DFT results

Compound	Symmetry	System	Method	Remark	Result
6-cation-layer brookite TiO2(001) slab in vacuum	-	hkl in the 9.2 × 5.4 × 5.1 Å cell setting, 2 NH3/50 Å² adsorbed on each face	r2SCAN+rVV10	not checked against measurements; sensitive to the arrangement of H; the k-mesh can miss a band edge	electron affinity (from the bulk band edge, mean of both faces) 3.44 eV
zincblende gallium monophosphide	F-43m	Cl_P, minimum-energy configuration at every charge state	DD-r2SCAN	not checked against measurements	relaxation volume (charge +2, Fermi level at the valence band top) 12.5 Å³; relaxation volume (charge +2, Fermi level at the conduction band bottom) 6.8 Å³; slope of the formation energy with tensile biaxial strain in the (001) plane (charge +2, Fermi level at the valence band top) -81 meV/%; slope of the formation energy with tensile strain under uniaxial stress along [110] (charge +2, Fermi level at the valence band top) -40 meV/%
a-InGaZnO (In:Ga:Zn = 2:1:2)	-	O atom (bonded to 2 In, 1 Ga and 1 Zn at 1.87 to 2.35 Å), pristine structure from quench run 4	r2SCAN with semicore states	such values missed their lab check; a learned potential made the glass	quadrupole coupling C_Q of ¹⁷O -3.41 MHz
m-zirconium oxide	-	interstitial B (B_i) diffusion, path: the lowest for long-range travel along one line, charge +3	r²SCAN	a rival form or path lies close; not checked against measurements	migration volume (positive if pressure raises the barrier) -8.1 Å³; slope of the migration barrier with tensile biaxial strain in the (001) plane -107 meV/%; slope of the migration barrier with tensile strain under uniaxial stress along [100] 56 meV/%